PBE+D3(BJ) run on tetragonal MgIn₃(100) (space group I4/mmm, No. 139), t_film = 6.9 Å finished: electronic density of states near the Fermi level (within about 0.2 eV) = 0.564 states/eV per atom
r²SCAN run on cubic YB₆(111) (space group Pm3̄m, No. 221), t_film = 11.8 Å finished: electronic density of states near the Fermi level (within about 0.2 eV) = 0.096 states/eV per atom
rev-vdW-DF2 run on S phase (MgCuAl₂), (001) surface plane, t_film = 14.1 Å finished: electronic density of states near the Fermi level (within about 0.2 eV) = 0.371 states/eV per atom
PBEsol run on L12 Fe₃Ge(111), t_film = 6.2 Å (remark: doubtful) finished: electronic density of states near the Fermi level (within about 0.2 eV) = 0.669 states/eV per atom, spin polarization P close to the Fermi level = -18.85 %